At the LDA level, Cs₂Sc₂Bi₂S [I4/mmm, #139] (remark: doubtful: it includes the strain energy of another functional's geometry) shows a ΔH_f of -1.16 eV atom⁻¹.
According to r2SCAN+D4, CuInSbO₄ [Imma, #74] has a N(E) within ~0.4 eV of E_F of 0.226 states/eV per atom.
According to r²SCAN, Cu₂TiO₄ [Fd3̄m, #227] has a magnetization M of 0.29 μB per atom.
At the PBEsol level, CrGeAl₂ [I4/mmm, #139] shows an atomic volume of 14.3 Å^3/atom.